Crystal; Space group; Case; Theory; Remark; Result
Ni1 Si2; Fm-3m, No. 225; V_{Ni}^{0}, removed Ni referred to the pure element; r2SCAN+rVV10 on rescaled r2SCAN geometries; not checked against measurements; energy of formation 2.49 eV
amorphous In-Zn oxide (In:Zn = 1:5); -; "Zn atom (bonded to 4 O; 3.32 Å from the defect) at an O vacancy (charge +2; the missing O was bonded to 4 Zn; nearest metals Zn at 1.9 Å, Zn at 2.0 Å, Zn at 2.1 Å, Zn at 2.9 Å and Zn at 3.3 Å)"; r²SCAN; "such values missed their lab check; a learned potential made the glass"; "nuclear quadrupole coupling constant C_Q of ⁶⁷Zn -26.4 MHz; EFG asymmetry parameter η 0.86"
protonolysis reaction WOCl3F(g) + HF(g) → WOCl2F2(g) + HCl(g); -; -; ωB97X-D3(BJ); -; "ΔS‡(298 K, 1 bar) relative to separated reactants on the singlet surface -148.5 J/(mol K); zero-point energy of the singlet transition state relative to the separated reactants -1.2 kJ mol⁻¹"
SiF3CH3 adsorbed on a Si-terminated ZrSi2(021) slab (axes c < a < b); -; -; r2SCAN+rVV10//rev-vdW-DF2; the same calculation in rev-vdW-DF2 missed its lab check; "adsorption energy (negative values indicate binding) -0.32 eV; reaction energy of formation from gaseous CH4, SiH4, HF and H2 -4.44 eV"
gas-phase abstraction Al(CH3CH(CH3)O)(CH3)2 + Br → Al(CH3CH(CH3)O)(CH2)(CH3) + HBr; -; -; ωB97M-V//ωB97X-D3(BJ); -; "Eckart tunnelling factor κ at 100 °C for the highest TS 1; Eckart tunnelling factor κ at 200 °C for the highest TS 1; Eckart tunnelling factor κ at 300 °C for the highest TS 1; Eckart tunnelling factor κ at 400 °C for the highest TS 1"
atomic B adsorbed on Rh(211) precovered with 11.2 B per nm²; -; 1.78 nm² cell; rev-vdW-DF2; -; "net adsorbate charge (Bader partitioning of the electron density) -0.01 e; adsorbate-induced work function change 0.03 eV; highest harmonic vibrational frequency of the adsorbate 731 cm⁻¹"
the aqueous cleavage of the Zr-O bond of Zr(OH)3-OZr(OH)3 (a cluster model of ZrO2) by HF; -; 4 further explicit waters, etchant at 1 mol/L, a path on which the metal first binds the new group; r2SCAN-D4/SMD//B3LYP-D4; "this method missed its lab check; the metal has fewer neighbors than in many solids, so may react far more easily than its film; the metal may hold too few waters; ωB97M-V's barriers on metals are below measured ones; forms with a further bridge, which can be much lower, were left out"; "Gibbs free energy barrier at 25 °C (largest rise from the reactants or any preceding minimum) 46.6 kJ mol⁻¹; log10 of the pseudo-first-order Eyring rate constant per bond in s⁻¹ at 25 °C and 1 mol/L etchant 4.6"
an O vacancy near the interface of SiO2 on Si(110); -; 0.1 Å into the Si from interface 1, total charge 0, reaction: Si-Si + H2 → Si-H + H-Si; r2SCAN + transition-state theory with a kT/h prefactor; "one path at one site in one model; not checked against measurements"; "log10 kf (kf in s⁻¹, ZPE-corrected) at 125 °C -15.2; log10 kf (kf in s⁻¹, ZPE-corrected) at 400 °C -3.5; zero-point-corrected log10 of the reverse reaction rate in s⁻¹ at 125 °C -16.6; zero-point-corrected log10 of the reverse reaction rate in s⁻¹ at 400 °C -4.3"